First-principles data

Task: estimate the PBE result for Ti7N8 (No. 225).
Answer: formation energy from the elements -1.59 eV/atom

Q: What does r2SCAN+rVV10 give for CsLuSe2 (No. 187) (remark: the crystal is unstable)?
A: The energy cost of selenium loss to the elemental solid is 3.83 eV per Se atom.

Q: What does r²SCAN give for LuRe2 (No. 227)?
A: The bulk elastic modulus is 226 GPa.

Task: estimate the PBE result for spinel CdV2O4.
Answer: formation energy from the elements -1.89 eV/atom

Q: What does r²SCAN give for Na3Ni4O8(O2) (No. 8) (remark: the magnetic order is undecided)?
A: The largest local moment is 0.82 Bohr magnetons, the net magnetization is 0.14 T and the energy by which FM order is favored over the best competing order is 0.0 meV per magnetic atom.

Q: What does r2SCAN, of the electrons alone, at long wavelengths give for CaMg4ZnP4 (No. 156)?
A: The n is 2.834 and the optical birefringence is 0.055.

Task: estimate the r²SCAN result for TlHgF3 (No. 161).
Answer: magnetic moment per atom 0.00 μ_B/atom

Q: What does r2SCAN with spin-orbit coupling give for calcium sulfate (CaSO4) (No. 141)?
A: The r2SCAN spin splitting at the valence band maximum is 0.000 meV, the Rashba spin-orbit coupling strength at the top of the valence band in r2SCAN is 0.00 eV Å, the r²SCAN spin-splitting energy ΔE at the CBM is 0.000 meV, the Rashba coupling strength α_R at the bottom of the conduction band in r2SCAN is 0.00 eV Å and the valence-band-edge valley splitting calculated with r²SCAN is 0.000 meV.

Task: estimate the r2SCAN+U result for Na2AlCrO4 (No. 10).
Answer: volume per atom 9.8 Å3/atom

Q: What does r²SCAN give for Ba2SrSi3O9 (No. 176)?
A: The calculated bandgap energy is 4.87 eV.

Task: estimate the HSE06 result for AgFeCl3 (No. 20).
Answer: calculated min. direct gap 3.53 eV

Q: What does r²SCAN give for PdAu2In3 (No. 63)?
A: The ρ_calc is 11.58 g/cm^3, the E_coh per atom is 3.36 eV/atom and the electronic density of states at the Fermi level N(E_F) is 0.321 per eV per atom.